DFT results

With r2SCAN+rVV10, we obtain for Tl2DyBiS4 (space group P2/m) a V/N of 26.2 Å³/atom. With r2SCAN meta-GGA, we obtain for Zr3Pd4Sb4 (zirconium palladium antimonide) (space group Pm) a minimum palladium–antimony bond distance d_min of 2.61 Å and a minimum zirconium–antimony bond distance d_min of 2.83 Å. With r2SCAN+U, we obtain for CeV3(BO3)4 (space group R32) a 5d-projected electron count per Ce site in the occupied bands of 1.1, a DOS-weighted average of E − E_VBM over occupied Ce 5d states of -5.34 eV, a 4f-projected electron count per Ce site in the occupied bands of 1.2, a DOS-weighted average of E − E_VBM over occupied Ce 4f states of -0.22 eV, a 3d-projected electron count per V site in the occupied bands of 3.1 and a DOS-weighted average of E − E_VBM over occupied V 3d states of -2.75 eV. Calculations on GaCrSnO6 (gallium chromium tin oxide) (space group P4_2nm) with r2SCAN+U yield a Cr NQCC (absolute value) of 26.9 MHz, a highest NQR transition frequency for Cr of 13.5 MHz, a principal component of the electric field gradient at the tin site of 6.18 ×10²¹ V/m² and a quadrupole asymmetry parameter for tin of 0.33.